rev-vdW-DF2 predicts that the band of the bend of OH bonded to Si (the higher in wavenumber of 2 such; 2 modes per cell) at the reacting site before the step O-H* + O-MoCl4* → (O)2MoCl3* + HCl (earlier: MoCl5 binds at O-H and loses Cl as HCl) on a-SiO<sub>2</sub> surface at a coverage of 4.1 OH/nm² (1.5 nm² supercell) (remark: not checked against measurements; one small patch, and a learned potential made the glass) has an IR intensity per cell from the dynamic dipole normal to the surface of 30 km/mol.
DFT-PBEsol gives the band of the Sn-H stretch of SnH bonded to three Si (one mode per cell) at the reacting site after the step AsH3(g) → AsH2* + H* (at the two atoms of one dimer (bare Si and bare Sn)) on pristine Si(001)(2×1) (2.4 nm² supercell) (remark: not checked against measurements; the product may have lower forms) an IR intensity per cell from the dynamic dipole normal to the surface of 28 km/mol.
HSE06-D3(BJ) predicts that the band of the antisymmetric C-H stretch of CH3 bonded to N (mixed with the C-H stretch of CH3 bonded to N; the 3rd highest in wavenumber of 3 such; 2 modes per cell) at the reacting site after the step Hf(NMe2)4 → Hf(NMe2)3* + NMe2* on bare AlN(10-10) (0.9 nm² cell) (remark: not checked against measurements; this method's intensities are noisy here, and weak ones by twofold or more; the product may have lower forms) has an IR intensity per cell from the dynamic dipole normal to the surface of 35 km/mol.
rev-vdW-DF2 predicts that the band of the antisymmetric stretch of H bonded to B and Mo (mixed with the symmetric stretch of H bonded to B and Mo; one mode per cell) at the reacting site after the step BH3 → BH2* + H* on uncovered (110) face of molybdenum (1.1 nm² supercell) (remark: not checked against measurements; the product may have lower forms) has an IR intensity per cell from the dynamic dipole normal to the surface of 3.4 km/mol.
DFT-PBEsol gives the band of the O-H stretch of hydrogen-bonded OH bonded to two Hf (the highest in wavenumber of 3 such; one mode per cell) at the reacting site before the step O-H* + (O)2HfCl2* → (O)3HfCl* + HCl (earlier: HfCl4 binds at O-H and loses Cl as HCl, then the grafted group loses Cl as HCl to another O-H; one surface proton had also moved) on OH-terminated monoclinic HfO<sub>2</sub>(001) (7.6 bridging OH nm⁻²) (1.1 nm² supercell) (remark: not checked against measurements) an IR intensity per cell from the dynamic dipole normal to the surface of 0.5 km/mol.
DFT-PBEsol predicts that the band of the rock of CH3 bonded to Si (mixed with the wag of SiH2 bonded to C and Ge; 2 modes per cell) at the reacting site after the step SiH3CH3(g) → SiH2CH3* + H* (at the two atoms of one dimer (bare Ge and bare Ge)) on pristine Ge(001)(2×1) (2.6 nm² supercell) (remark: not checked against measurements; the product may have lower forms) has an IR intensity per cell from the dynamic dipole normal to the surface of 100 km/mol.
rev-vdW-DF2 gives the band of the bend of CH bonded to two C and Ru (mixed with the C-C stretch of CH2 bonded to two C; the 7th highest in wavenumber of 7 such; 3 modes per cell) at the reacting site after the step Ru(chd)(CO)3 → Ru(chd)(CO)2* + CO (chd = 1,3-cyclohexadiene) on β-Si<sub>3</sub>N<sub>4</sub>(0001) with surface densities of 6.0 nm⁻² for NH<sub>2</sub> and 6.0 nm⁻² for NH (1.5 nm² supercell) (remark: not checked against measurements; the product may have lower forms) an IR intensity per cell from the dynamic dipole normal to the surface of 33 km/mol.